SevenNet-l3i5+D3(BJ) (machine-learned potential) run on Ba5Ta2Nb2O15 in P-3m1, trigonal finished: shear modulus (Hill average) = 57.62 GPa, Young's modulus (Hill average) = 148.6 GPa, elastic constant C11 = 221.4 GPa, elastic constant C12 = 77.02 GPa, elastic constant C13 = 71.42 GPa, elastic constant C33 = 181.8 GPa
PBEsol run on (0001) SnO2 surface in P3221, trigonal, slab thickness = 10.4 Å finished: mean distance to the nearest neighbour = 1.946 Å, distance between the film's outermost nuclei = 8.211 Å, shortest distance between two atoms = 1.923 Å
WC run on GaBP2 in R3m, Si substituting for B, under +1% of biaxial strain in the (0001) plane ({111} on the underlying cubic axes), 14.3% Si (remark: doubtful: the k-points may have missed a band edge, or a crossing of bands) finished: calculated widest gap near the Fermi level = 0.501 eV
SCAN run on inverse Heusler Mn2CoAl in F-43m, (110) surface, 4.0 Å film (remark: doubtful: it includes the strain energy of another functional's geometry) finished: surface energy = 1.50 J/m²
LDA run on In2AlAsSb2 in F222, orthorhombic finished: calculated band gap = 0.00 eV
PBEsol run on (110) B2 VFe surface, slab thickness = 8.0 Å finished: density of states within about 0.2 eV of the Fermi level = 1.074 states/eV per atom, spin polarisation near the Fermi level = 27.73 %, largest spin moment on one atom = 0.565 μB
PET-OMat-S+D3(BJ) (machine-learned potential) run on MnBiSbTe4 in R3m, rhombohedral finished: bulk modulus = 38 GPa
r2SCAN run on (100) ZrTiSi2 surface in Pmn21, orthorhombic, slab thickness = 3.7 Å finished: density of states within about 0.2 eV of the Fermi level = 0.596 states/eV per atom
PBE run on WGeSi in Amm2, orthorhombic, neutral antisite Si on the Ge sublattice (Si(Ge)) (next to 2 Ge, 3 Si and 5 W), 24-atom supercell, referenced to the pure elements (remark: doubtful: it includes the strain energy of another functional's geometry) finished: formation energy = -0.76 eV
EAM (force field) run on (0001) AuAg3 surface in P63/mmc, hexagonal, slab thickness = 7.0 Å finished: surface energy = 0.94 J/m²
LDA run on Mg4AsBr3Cl2 in P-62m, hexagonal finished: elastic constant C13 = 13.08 GPa, elastic constant C33 = 98.86 GPa, elastic constant C44 = 13.78 GPa, highest zone-centre vibration of the computed cell = 333.8 cm⁻¹, Poisson's ratio (Hill average) = 0.378, longitudinal speed of sound in a polycrystal = 4.088 km/s
PBEsol run on quartz (SiO2) in P3121, trigonal (remark: doubtful: it includes the strain energy of another functional's geometry) finished: formation energy = -2.88 eV per atom; vs expt.: formation enthalpy = -910.7 kJ/mol (c II, 298.15 K, crystalline form stable below 848 K)
MACE-MPA-0 (machine-learned potential) run on Janus PtSSe in P3m1, trigonal (remark: doubtful: it includes the strain energy of another functional's geometry) finished: formation energy = -0.31 eV per atom
PBEsol run on β-Ga2O3 in C2/m, (100) surface, 11.9 Å film finished: calculated band gap = 2.19 eV; vs expt.: bulk Ga2O3 (β, C2/m): optical gap = 4.7 eV (single crystal, (100) face, UV transmission)
PBE run on (001) rock-salt ZrN surface in Fm-3m, cubic, slab thickness = 9.2 Å finished: mean distance to the nearest neighbour = 2.211 Å, distance between the film's outermost nuclei = 6.941 Å, shortest distance between two atoms = 2.127 Å
LDA run on (11-20) SbAs surface in R3m, rhombohedral, slab thickness = 10.1 Å (remark: doubtful: it includes the strain energy of another functional's geometry) finished: surface energy = 0.74 J/m²